Computed values

r2SCAN run on ordered TiIn0.8Ga0.2 [P4/mmm], (101) facet, d_slab = 11.6 Å finished: surface energy per unit area = 1.67 J/m^2
MACE-MPA-0 (machine-learned potential) run on Y2BaS3 [P-3m1] finished: C44 = 54.80 GPa, ν_H = 0.266, longitudinal wave velocity of the polycrystalline aggregate = 5.071 km s⁻¹, polycrystalline transverse sound velocity = 2.862 km s⁻¹, Debye temperature Θ_D from the average sound velocity = 325.4 K